* Ti5Al11 (space group P4mm): OFR2 density of states N(E) averaged over approximately EF ± 0.4 eV 0.459 states/eV per atom